Simulation summary

Q: What does PBEsol, fully quasi-harmonic give for IrBaNaH$_{6}$ (#216)?
A: The full-QHA α$_{V}$/3 at 300 K (PBEsol) is 29.9 10⁻⁶/K.

Task: estimate the r2SCAN+rVV10 result for Cs2MoS4 (Pnma).
Answer: D$_{calc}$ 3.55 g/cm³, formation energy with respect to competing phases -72 meV/atom and E$_{coh}$ 4.03 eV atom⁻¹